Simulation summary

We ran DFT-PBEsol on the [11-2]-oriented open step on the titanium-terminated (111) face of cubic TiN (space group Fm-3m, no. 225) (unreconstructed, step height one layer, (375) vicinal with 7.4 Å terraces, runner-up edge termination by PBEsol energy (chemical potentials midway between pure-element limits), minimum-coordination atom Ti with 2 neighbours, stoichiometric step) (remark: such dipoles came out smaller than the few measured ones) and found that its dipole moment per step-edge period μ_step (positive for a work function decrease) is 1.011 D.